compound, space group, method, remark, highest optical phonon frequency at Γ [cm⁻¹]
TiRu2Al5, Pmmm, PBEsol, without LO-TO splitting, 410
LiTaTe2, P63/mmc, r2SCAN, without LO-TO splitting, 343
PdPtCu2O4, P2/m, MACE-MPA-0 (machine-learned potential), without LO-TO splitting, 464
EuLi4P3, P4/mmm, HSE06, without LO-TO splitting, 483
Ru6CoSi7, P4/mmm, r2SCAN, without LO-TO splitting, 480
CoPt3, Pmmn, EAM (force field), without LO-TO splitting, 204
Al2SeSCl2, Pm, PET-OMAD-S+D3(BJ) (machine-learned potential), without LO-TO splitting, 566
Mg2ZrSiO6, R3, PBEsol, without LO-TO splitting, 787